WC run on TlGeSbBr₆ (P312) (remark: doubtful) finished: electron band mass = 0.37 m_e
optB88-vdW run on ordered Ga₂Se₂.₅S₀.₅ (Cm) finished: electron band mass = 0.22 m_e
vdW-DF-cx run on Sr₃Ca₂ZnN₃Cl₃ (Cm) finished: electron band mass = 0.33 m_e
TASK run on Ag₃TaSe₂Te₂ (Cmm2) finished: electron band mass = 1.20 m_e
DFT-LDA run on LuTaN₂O (Fmm2) finished: electron band mass = 0.46 m_e
AM05 run on IrAlS (Pmn2₁) finished: electron band mass = 0.61 m_e
HSE06+D3(BJ) run on InSiS₃ (C2/m) finished: electron band mass = 0.54 m_e
r²SCAN run on Ca₂GeTe₃ (P3̄m1) finished: electron band mass = 0.25 m_e
HSE run on ZnIn₂SnN₄ (I4̄) finished: electron band mass = 0.08 m_e
r²SCAN run on BaIn₂Te₂Se₂ (C2) (remark: doubtful) finished: electron band mass = 0.34 m_e
MS-B86bl run on Rb2CuBr3Cl (Amm2) (remark: not the ground state; doubtful) finished: electron band mass = 1.57 m_e
r²SCAN run on YScF₆ (Fm3̄m) (remark: doubtful) finished: electron band mass = 2.14 m_e